First-principles data

Q: What does ωB97M-V/SMD//B3LYP-D4 with no outer waters give for [Sb(C$_{10}$H$_{13}$N$_2$O$_8$)] (solvent: water) (roughly square pyramidal, singlet, ligand bound by 2 amine N and 3 carboxyl O, protonated at carboxyl O; ligand, in any protonation state: ethylenediaminetetraacetate)?
A: The intrinsic atomic orbital partial charge on antimony is 1.55 e, the intrinsic atomic orbital charge on the ethylenediaminetetraacetate ligand is -1.55 e and the net atomic charge of the most positive H from IAO population analysis is 0.438 e.